DFT results

Compound, Space group, Case, Method, Remark, Result
"aqueous conversion of [Mn(H3SiO4)(OH)(H2O)4] (octahedral, sextet, ligand bound by 1 O, protonated at O ×3) to [Mn(H3SiO4)(OH)(H2O)3] (trigonal bipyramidal, sextet, ligand bound by 1 O, protonated at O ×3)", -, "balanced by liquid water; ligand, in any protonation state: silicate", LC-ωPBE-D3(BJ)/SMD//B3LYP-D4 with no outer waters, not checked against measurements, ΔG° at 25 °C -4.5 kJ mol⁻¹
Zn* on Ru(0001) with 15.7 pre-adsorbed Zn* per nm², -, simulation cell of 1.59 nm² in the surface plane, rev-vdW-DF2, -, sum of net atomic Bader charges over the adsorbate 0.06 e; adsorption-induced work function shift Δφ -0.20 eV; highest harmonic vibrational frequency of the adsorbate 105 cm⁻¹
Al_Si at the coincidence-site-lattice interface between Si-terminated NiSi2(111) and N-terminated TiN(111), -, "substituting for Si 1.2 Å from the interface plane, one solute atom per 0.88 nm², matched at 7:12 surface cells, rotated by 10.9°, TiN strained by -2.8% and -2.8%", DFT-r2SCAN, "not checked against measurements; an idealized interface, with no sites tried inside the TiN", E_seg relative to a substitutional site in bulk NiSi2 (negative if bound) 0.41 eV
ferroelectric lithium metaniobate, R3c, Cu_Nb defect, r2SCAN with HSE06 band edges, this method missed its lab check on levels, "zero-phonon line for hole capture in charge state -3 2.65 eV; lattice relaxation energy for hole capture by the -3 charge state 0.71 eV; ⟨ħω⟩ (h⁺ capture, initial q = -3) 76 meV; lower bound to the Huang-Rhys S factor for hole capture at a centre in charge state -3 9.4; classical barrier for nonradiative hole capture in charge state -3 1.32 eV; emission FWHM at 300 K for hole capture in charge state -3 0.58 eV"
an extra Li atom in amorphous HfO2, -, "charge +1, Fermi level at mid-gap, mean over cells' lowest sites", HSE06 on r2SCAN geometries, not checked against measurements; a learned potential made the glass, incorporation energy relative to an isolated Li atom -3.95 eV
interstitial O near the interface of Al2O3 on cation-terminated In0.5Ga0.5As(001), -, "0.7 Å into the In0.5Ga0.5As from interface 2, the lower cation-terminated (001) face of In0.5Ga0.5As against Al2O3, bonded to 1 Al + 1 Ga + 1 In at charge 0, bonded to 1 Al + 1 Ga at charge -2", DFT-HSE06, one site in one model; the defect moves or rebonds away from this site; this method missed its lab check, "isotropic part of the 115In hyperfine tensor at the atom with the largest spin, charge state -1 6596.6 MHz"
WOF3_ad on the Si termination of tetragonal WSi2(112) already bearing O adatoms at an areal density of 12.9 nm⁻², -, simulation cell of 1.24 nm² in the surface plane, RPBE//rev-vdW-DF2, "the same calculation in rev-vdW-DF2 missed its lab check on clean surfaces; the surface itself rearranges; the layer rearranges into a higher form than its reference, and a lower one may exist; an adsorbed state may be short-lived; may include a further rebuilding of the surface", "E_ads − E_ads(clean surface), positive if weaker 2.20 eV"
amorphous 1:3:2 indium-gallium-zinc oxide, -, "O atom (bonded to 1 In, 2 Ga and 1 Zn at 1.83 to 2.52 Å), quenched sample no. 8, free of defects", HSE06 on r2SCAN geometries, such values missed their lab check; a learned potential made the glass, ¹⁷O QCC (C_Q) -2.36 MHz
unfunctionalized ZrN(100), -, "ordered monolayer of the amine C8H19N (R-NH2 → RNH2*, R = octyl), molecular coverage 3.82 nm⁻², 2 per periodic cell", BEEF-vdW on rev-vdW-DF2 geometries, not checked against measurements, "per-molecule reaction energy ΔE_r (from the uncoated surface and gaseous reactant, ΔE_r < 0 favorable) -1.14 eV; Φ_bare 2.70 eV"
amorphous In-Zn-O with In:Zn = 5:1, -, "O atom (of a hydroxyl; neighbours Zn at 1.97 Å (which has 5 O), In at 2.18 Å (5 O); H at 0.974 Å; 0.97 Å from the defect) at interstitial H (charge -1; as a hydroxyl; nearest metals Zn at 2.5 Å, In at 2.6 Å, In at 2.6 Å, In at 2.7 Å and In at 3.1 Å)", DFT-r2SCAN, "such values missed their lab check; a learned potential made the glass; it may ionize in a larger cell; metals trap two of the electrons, and in HSE06 such forms are almost never as stable as charge +1; includes a lasting rearrangement of the glass; the sign means little, as η is near 1", ¹⁷O QCC (C_Q) 5.85 MHz; EFG asymmetry parameter η 0.86
orthorhombic RhSi (rhodium monosilicide), Pnma, "Al diffusion by exchange with a vacancy, Si-substitutional, in a pair with V_Si, axes chosen so that c > a > b", DFT-r2SCAN, not checked against measurements; activation energies built on it missed their lab check, "migration energy along [010] 0.92 eV; E_m (3D), upper bound 1.77 eV; E_saddle,max (solute hops) − E_min (solute–vacancy pair) 0.85 eV"
amorphous In-Ga oxide (In:Ga = 1:2), -, "In atom (neighbours O at 2.06, 2.09, 2.09, 2.18, 2.40 and 2.53 Å; nearest metal Ga at 2.95 Å; 2.69 Å from the defect) at interstitial H (charge +1; as a hydroxyl; nearest metals Ga at 2.5 Å, In at 2.6 Å, Ga at 2.6 Å, In at 2.7 Å and In at 2.9 Å)", DFT-r2SCAN, "such values missed their lab check, which had only other elements; a learned potential made the glass", ¹¹⁵In nuclear quadrupole coupling constant (C_Q) 425 MHz; EFG asymmetry parameter η 0.27
amorphous Al2O3 on amorphous InGa3Zn2O8, -, "added S atom (bonded to 1 O at 1.67 Å, 1 Al at 2.32 Å, 1 Zn at 2.55 Å and 1 In at 2.64 Å; 1.4 Å into the amorphous InGa3Zn2O8 from the interface) at an O vacancy with added S (charge +2; 1.4 Å into the amorphous InGa3Zn2O8 from the interface) in a stack", DFT-HSE06, one small model of the interface; includes a wider rearrangement of the stack; an unsure alignment; atoms move off their sites, ground-state intrinsic atomic orbital charge q_IAO of S 0.13 e
(101) face of α-cristobalite SiO2 carrying 4.9 OCH3 per nm², -, "etch step (*O)3Si(OCH3) + H2O(g) → (*O)2Si(OCH3)(OH) + *OH (H2O breaking the Si-O back bond), periodic slab with a lateral area of 1.63 nm²", r2SCAN+rVV10, -, "r(Si–O) (newly formed bond, product) 1.65 Å; r(O–H) (newly formed bond, product) 0.98 Å"
wurtzite AlN, P63mc, "Y on Al's site next to a vacancy of Al, charge -3, atom: Y with 5 N at 2.08 to 2.48 Å, part of the defect", HSE06 ΔSCF on r2SCAN geometries, "such values missed their lab check, which had only other elements", Y 3d XPS chemical shift vs. Y on the Al site (q = 0) -1.53 eV
the reaction Al(Me-amd)Cl* → Al(Me-amd)* + Cl* on Al/Cu-terminated η2-CuAl(001) (axes b < c < a), -, "Me-amd: N,N'-dimethylacetamidinate", rev-vdW-DF2, -, "Al-Cl bond length in the transition state (breaking bond) 3.31 Å; magnitude of the imaginary vibrational wavenumber at the saddle point, slab kept rigid 41 cm⁻¹; net Bader charge on the adsorbate in the activated complex -1.01 e; E_ZPE(TS) − E_ZPE(IS) -0.03 eV"